Computed values

| crystal | space group | system | functional | result |
|---|---|---|---|---|
| InAs on AlGa3Sb4 (ε = +0.25%) with cation-first stacking | - | - | PBEsol | size of the barrier's strain 0.851 % |
| BiTlO2 | P2/c | - | DD-r2SCANH with spin-orbit coupling | excess of the least direct gap over the band gap by DD-r2SCANH 0.12 eV |
| SiO2: α-quartz with 2 N, 1 P and 1 H added, and 1 O and 1 Si removed, in charge state +1, structure 4fb4e2 | - | - | Our DFT code (PBEsol) | energy from the start -1.50 eV |
| Hf3GeN | Cmcm | - | r2SCAN | density 12.82 g/cm³; energy above competing phases -19 meV/atom; cohesive energy 6.77 eV/atom; states at Fermi level 0.40 per eV per atom |
| Ba3Al2SiO8 | P3m1 | - | r2SCAN | calculated least direct gap 5.39 eV |
| H\|Ge1Si2\|H at +3% strain with 15×10¹² electrons per cm² | - | - | VASP (PBE, rigid bands) | Stark shift of the gap 55 meV; gate voltage 1.84 V; capacitance-equivalent thickness 1.72 nm |
| LiTiO(PO4) | P-1 | - | r2SCAN | electronic permittivity by r2SCAN 3.69 |
| IrCoCl6(001) | F222 | nonmagnetic calculation | r2SCAN+rVV10 | surface energy 0.33 J/m² |
| PdZn3Na2Cl12(0001) | P-31m | - | band alignment in G0W0 (on r2SCAN's bands) | ionisation energy by G0W0 9.61 eV; electron affinity by G0W0 at the most stable face 5.54 eV |
| WC/2.6 nm HfO2/0.4 nm SiO2 gate stack (cap plane: 1 Y, O plane: 2 N) | - | - | PBEsol interface line-up with HSE06 oxide band edges | effective work function 4.49 eV |
| RuLaPO | P4/nmm | - | PBE | density 6.78 g/cm³; energy above competing phases -103 meV/atom; cohesive energy 6.46 eV/atom; states at Fermi level 0.33 per eV per atom |
| LuBN2 | R-3m | - | the study of doping limits (r2SCAN+rVV10, against HSE06's band edges) | p-type doping limit above the valence-band top 0.43 eV; n-type doping limit below the conduction-band bottom -0.06 eV |